Calculated properties

Compound; Space group; Case; Theory; Remark; Result
Mg₂AgO₆Cl; R3; -; PBEsol+D3(BJ); -; electronic density of states near the Fermi level (within about 0.2 eV) 0.919 states/eV per atom
Co3AlCu3; Imm2; -; DFT-LDA; -; "electronic density of states near the Fermi level (within about 0.2 eV) 0.865 states/eV per atom; spin polarization P close to the Fermi level -52.53 %; highest spin moment of any atom 1.451 μ_B"
Ni₆Ge₂Si; P-62m; -; AM05; -; electronic density of states near the Fermi level (within about 0.2 eV) 0.359 states/eV per atom
Ta₂RuPt; Cmmm; +1.6% uniaxial strain along [001]; DFT-LDA; -; electronic density of states near the Fermi level (within about 0.2 eV) 0.549 states/eV per atom
Hf₄FeCu₃; Pmmm; -; r2SCAN meta-GGA; doubtful: a missing or small moment may come from starting with too little spin, or none; electronic density of states near the Fermi level (within about 0.2 eV) 0.906 states/eV per atom
CaAu5Ga2; Immm; -; r2SCAN meta-GGA; -; electronic density of states near the Fermi level (within about 0.2 eV) 0.360 states/eV per atom
YSc2Pd3; P4/mmm; -1.6% biaxial strain in the (001) plane; WC; -; electronic density of states near the Fermi level (within about 0.2 eV) 0.675 states/eV per atom
CaPdPtGe₂; I-4m2; -; HSE06 hybrid DFT; -; electronic density of states near the Fermi level (within about 0.2 eV) 0.404 states/eV per atom
Sn₂WSe₄Te₂; P3m1; -; LAK; -; electronic density of states near the Fermi level (within about 0.2 eV) 0.155 states/eV per atom
Ce₂O₂Cl₅; Cmmm; -2.25% biaxial strain in the (010) plane; HSE03; -; electronic density of states near the Fermi level (within about 0.2 eV) 0.429 states/eV per atom
Ta₅CuAl₄; P4/mmm; -; HSE06 hybrid DFT; -; electronic density of states near the Fermi level (within about 0.2 eV) 0.373 states/eV per atom
Zr5N4; R-3m; -; v2-sregTM; -; electronic density of states near the Fermi level (within about 0.2 eV) 0.498 states/eV per atom
Ag₅F₄Cl; I4/m; -; DFT (PBEsol); -; electronic density of states near the Fermi level (within about 0.2 eV) 0.169 states/eV per atom
Mo2NiPt; Pmm2; at 4 GPa; DFT-LDA; -; "electronic density of states near the Fermi level (within about 0.2 eV) 0.795 states/eV per atom; average electron speed at the Fermi level 3.390 10⁵ m/s"
Sc₂SnO; P6₃/mmc; -; MS2; -; electronic density of states near the Fermi level (within about 0.2 eV) 0.443 states/eV per atom
MgNbRh₂; Fm-3m; on the lattice of MgNbFe2; PBEsol+SOC; -; electronic density of states near the Fermi level (within about 0.2 eV) 0.814 states/eV per atom